Computed values

With HSE06, we obtain for a pair made of Si-site C and Si-site Al in α-quartz silicon dioxide (charge 0, spin 1/2, about C1 symmetry, nucleus: O with 2 Si at 1.61 to 1.62 Å, 2.53 Å from the atom with the most spin) a principal ¹⁷O hyperfine value (smallest in size) of -6.77 MHz, a principal ¹⁷O hyperfine value (middle in size) of -6.97 MHz, a principal ¹⁷O hyperfine value (largest in size) of -30.7 MHz and a core-polarization part of the isotropic ¹⁷O hyperfine coupling of 6.12 MHz.